aqueous [TaF$_{2}$(OH)$_{3}$(H$_{2}$O)] complex, distorted octahedral, singlet
functional: ωB97M-V/SMD//B3LYP-D4 with no outer waters
intrinsic atomic orbital charge on Ta: 2.07 e
mean intrinsic atomic orbital charge per F ligand: -0.57 e
mean intrinsic atomic orbital charge per hydroxide ligand: -0.37 e
intrinsic atomic orbital charge on the water ligand: 0.19 e
intrinsic atomic orbital charge on the most positive H: 0.444 e

clean TiN(100), reaction Ru(tmm)(CO)3 → Ru(tmm)(CO)2* + CO* (Ru(tmm)(CO)3 = tricarbonyl(trimethylenemethane)ruthenium) at a full inhibitor layer of methanethiol (bound by MeSH → CH3S* + ½ H2; 6.2 per nm²), less one molecule per cell,, 1.78 nm² cell, gas at 10 Pa
functional: transition-state theory on optB88-vdW//r2SCAN+rVV10
remark: not checked against measurements; an unconfirmed saddle; other bonds change too; with estimated vibrations
log10 of the net rate per site in s⁻¹, ignoring competing reactions (150 °C): -25.7
log10 of the net rate per site in s⁻¹, ignoring competing reactions (250 °C): -21.3
log10 of the net rate per site in s⁻¹, ignoring competing reactions (350 °C): -18.8

bixbyite diindium trioxide, Al$_\text{In}$ defect, S6-symmetric In site, neutral
functional: r2SCAN + T-matrix and Boltzmann transport
remark: this method missed its lab check
lattice thermal conductivity at 300 K (1e17 defects/cm³): 13.4 W/(m K)
lattice thermal conductivity at 300 K (1e18 defects/cm³): 13.4 W/(m K)
lattice thermal conductivity at 300 K (1e19 defects/cm³): 13.3 W/(m K)
lattice thermal conductivity at 300 K (1e20 defects/cm³): 12.6 W/(m K)
lattice thermal conductivity at 300 K (1e21 defects/cm³): 9.45 W/(m K)

cobalt monoaluminide (CoAl) in Pm$\bar{3}$m, (110) antiphase boundary, with a shift of 1/2[1-11], after sliding sideways from the ideal structure, under 3% compressive strain along the plane's normal, counting the work against that constant stress
functional: RPBE on r2SCAN geometries
remark: the same calculation in r2SCAN missed its lab check
fault energy: 1174 mJ/m²

amorphous SiO$_{2}$ with a methylated surface, used as a model of SiOCH, having 2.8 Si-CH$_{3}$ and 1.4 OH per square nanometer, butanethiol adsorbed, 1.45 nm² cell, gas at 10 Pa
functional: transition-state theory on rev-vdW-DF2//r2SCAN+rVV10
remark: not checked against measurements; one patch of a glass that a learned potential made; the slab may have a lower form
log10 of the equilibrium fractional coverage by the intact molecule, ignoring reactions (250 °C): -6.5

amorphous In-Ga-Zn-O (In:Ga:Zn = 4:1:1), Zn atom (neighbours O at 1.90, 1.96, 2.03 and 2.16 Å; nearest metal Zn at 3.04 Å; 4.82 Å from the defect) at an O vacancy (charge +1; the missing O was bonded to 2 In and 1 Ga; nearest metals In at 1.5 Å, Ga at 2.6 Å, In at 2.7 Å, Zn at 3.2 Å and In at 4.7 Å)
functional: HSE06 on r2SCAN geometries
remark: a learned potential made the glass; this form is never the stable one in HSE06
net s spin on the atom (in its PAW sphere): 0.003 electrons
net p spin on the atom (in its PAW sphere): 0.002 electrons
net d spin on the atom (in its PAW sphere): 0.000 electrons

Nb-substituted In$_{2}$O$_{3}$ (Ia-3, 6.25% of the In sublattice, dopant concentration 1.9×10²¹ cm⁻³), periodic array of neutral dopants, site beside 6 O, at the undoped r2SCAN lattice, site symmetry 2, no spin-orbit coupling
functional: DFT-r2SCAN
remark: the same calculation in HSE06 missed its lab check; another form is close in energy, and other methods may prefer it
rise of the absorption edge (undoped host with as many electrons in rigid bands): 1.716 eV
optical effective mass (undoped host with as many electrons in rigid bands): 0.463 m_e
unscreened plasma energy (undoped host with as many electrons in rigid bands): 2.38 eV

aluminium nitride (AlN) in P6$_{3}$mc, wurtzite structure, under a constant hydrostatic pressure of 4 GPa
functional: DFT-r2SCAN
lattice constant a: 3.087 Å
lattice constant c: 4.942 Å

low-density a-InGaZnO$_{4}$ (ρ = 5.53 g/cm³), O atom (bonded to 2 In and 2 Zn; 2.47 Å from the defect) at an O vacancy (charge +2; the missing O was bonded to 1 In and 3 Zn; nearest metals Zn at 2.1 Å, In at 2.2 Å, Zn at 2.7 Å, Zn at 2.8 Å and Ga at 3.3 Å)
functional: DFT-r2SCAN
remark: such values missed their lab check; a learned potential made the glass
quadrupole coupling C_Q of ¹⁷O: 3.37 MHz
field-gradient asymmetry η: 0.54

gas-phase dissociative electron attachment e⁻ + Nb(NMe2)3 → Nb(NMe2)2⁻ + NMe2
functional: r2SCAN-D4//ωB97X-D3(BJ)
remark: not checked against measurements
thermochemical threshold energy at 0 K: 3.04 eV

amorphous In$_{3}$GaZn$_{2}$O$_{8}$ with an amorphous Al$_{2}$O$_{3}$ overlayer, Al atom (bonded to 4 O at 1.72 to 1.84 Å; 2.1 Å from the defect's centre; 1.9 Å into the amorphous Al2O3 from the interface) at an O vacancy (charge 0; 0.1 Å into the amorphous In3GaZn2O8 from the interface) in a stack
functional: DFT-HSE06
remark: one small model of the interface; not converged with the cell's size
intrinsic-atomic-orbital (IAO) charge of Al (ground state): 1.29 e

step with initial state cyclo[C(CCH)CCCHCH]* and final state CHCC(C)CHCHC* on Ir (211)
functional: harmonic transition-state theory on optB88-vdW//rev-vdW-DF2
remark: the same calculation in rev-vdW-DF2 missed its lab check on barriers
log10 of the forward rate constant in s⁻¹ (200 °C): 3.8
log10 of the forward rate constant in s⁻¹ (300 °C): 5.4
log10 of the forward rate constant in s⁻¹ (400 °C): 6.5
log10 of the backward rate constant in s⁻¹ (300 °C): 1.7